DFT results

Crystal & Space group & Functional & Average DOS within approximately ±0.2 eV of the Fermi level [states/eV per atom] \\
\hline
LuIrSi3 & I4mm & vdW-DF-cx & 0.268 \\
orthorhombic PbSi3CGe3 & Amm2 & DFT (LDA) & 0.272 \\